DFT results

Calculations on hexagonal GST-147 (P-3m1) with r²SCAN with spin–orbit coupling (remark: The undoped crystal's own electrons and holes change the coefficient by 10 μV/K or more up to 10¹⁸ per cm³ at 300 K, up to 10¹⁹ at 600 K and up to 10²⁰ at 900 K, and the second set's often at heavier doping and lower temperature too. Those values hang on the gap, and on giving electrons and holes the same relaxation time. r2SCAN usually makes a gap too narrow. HSE06 gives these bands a gap of 0.10 eV) yield a undoped Seebeck coefficient with scattering by density of states (600 K) of 24 μV/K and a undoped Seebeck coefficient with scattering by density of states (900 K) of 19 μV/K.

Calculations on Ca4 N4 Si1 (P21/c) with r²SCAN with spin–orbit coupling (remark: The holes are so heavy that they may hop rather than move in bands, which the calculation assumes) yield a undoped Seebeck coefficient with scattering by density of states (900 K) of -1007 μV/K.

Calculations on Al1 C1 Dy3 (Pm-3m) with DFT-HSE06 yield a undoped Seebeck coefficient with scattering by density of states (300 K) of 10 μV/K, a undoped Seebeck coefficient with scattering by density of states (600 K) of 0 μV/K and a undoped Seebeck coefficient with scattering by density of states (900 K) of -15 μV/K.

Calculations on Ba2 In1 Se5 Y1 (Cmc21) with HSE06 with spin–orbit coupling yield a undoped Seebeck coefficient with scattering by density of states (900 K) of -1058 μV/K.

With r²SCAN with spin–orbit coupling, we obtain for In7 Te10 (R32) (remark: The undoped crystal's own electrons and holes change the coefficient by 10 μV/K or more up to 10¹⁸ per cm³ at 900 K, and the second set's often at heavier doping and lower temperature too. Those values hang on the gap, and on giving electrons and holes the same relaxation time. r2SCAN usually makes a gap too narrow. In the DFT code and without spin-orbit coupling, HSE06 gives these bands a gap of 1.72 eV) a undoped Seebeck coefficient with scattering by density of states (600 K) of -401 μV/K and a undoped Seebeck coefficient with scattering by density of states (900 K) of -160 μV/K.

Calculations on Sb2 Sn2 Te5 (P-3m1) with r²SCAN with spin–orbit coupling (remark: The undoped crystal's own electrons and holes change the coefficient by 10 μV/K or more up to 10¹⁸ per cm³ at 300 K, up to 10¹⁹ at 600 K and up to 10²⁰ at 900 K, and the second set's often at heavier doping and lower temperature too. Those values hang on the gap, and on giving electrons and holes the same relaxation time. r2SCAN usually makes a gap too narrow. HSE06 gives these bands a gap of 0.15 eV) yield a undoped Seebeck coefficient with scattering by density of states (900 K) of 19 μV/K.

With r²SCAN with spin–orbit coupling, we obtain for Ag1 Li2 Sn2 (I41/amd) (remark: The undoped crystal's own electrons and holes change the coefficient by 10 μV/K or more up to 10²¹ per cm³ at 300 K, up to 10²¹ at 600 K and up to 10²¹ at 900 K, and the second set's often at heavier doping and lower temperature too. Those values hang on the overlap, and on giving electrons and holes the same relaxation time. r2SCAN can close a real gap) a undoped Seebeck coefficient with scattering by density of states (300 K) of -9 μV/K.

With r²SCAN with spin–orbit coupling, we obtain for P2 Pt1 Si3 (P1) (remark: The undoped crystal's own electrons and holes change the coefficient by 10 μV/K or more up to 10¹⁹ per cm³ at 900 K, and the second set's often at heavier doping and lower temperature too. Those values hang on the gap, and on giving electrons and holes the same relaxation time. r2SCAN usually makes a gap too narrow. HSE06 gives these bands a gap of 1.00 eV) a undoped Seebeck coefficient with scattering by density of states (300 K) of -586 μV/K.